DFT results

r2SCAN on HSE06 geometries gives the As_Si-C_i associate in 4H-SiC (4H polytype, charge 0, spin 1/2, on the hexagonal site of Si, about Cs symmetry, nucleus: Si with 5 C at 1.85 to 2.16 Å, 2.16 Å from the atom with the most spin, mean of 2 alike) an integrated spin magnetization in the atom's Voronoi volume of 0.032 electrons. PBEsol on HSE06 geometries gives the V_Hf-V_O associate in monoclinic HfO2 (charge -1, spin 1/2, on the O site with 3 Hf at a mean 2.08 Å, about C1 symmetry, nucleus: Hf with 7 O at 2.01 to 2.26 Å, 2.12 Å from the atom with the most spin) (remark: this charge is never the stable one) an integrated spin magnetization in the atom's Voronoi volume of -0.009 electrons. r2SCAN on HSE06 geometries gives Sb on Si's site next to a vacancy of Si in diamond cubic Si (Fd-3m) (charge -2, spin 1/2, about D3d symmetry, nucleus: Si with 4 Si at 2.36 to 2.39 Å, 2.39 Å from the atom with the most spin, mean of 6 alike) (remark: probably depends on the cell's size; sensitive to the k-mesh) an integrated spin magnetization in the atom's Voronoi volume of 0.021 electrons. DD-PBE0 on HSE06 geometries gives Mn_Si in beta-Si3N4 (charge +1, spin 1, about Cs symmetry, nucleus: Si with 4 N at 1.72 to 1.77 Å, 3.11 Å from the atom with the most spin, mean of 2 alike) an integrated spin magnetization in the atom's Voronoi volume of 0.007 electrons. DD-PBE0 on HSE06 geometries predicts that Au on Si's site in alpha-quartz SiO2 (P3221) (charge 0, spin 1/2, about C1 symmetry, nucleus: Au with 4 O at 1.88 to 1.92 Å, part of the defect, 1.88 Å from the atom with the most spin) has an integrated spin magnetization in the atom's Voronoi volume of 0.270 electrons.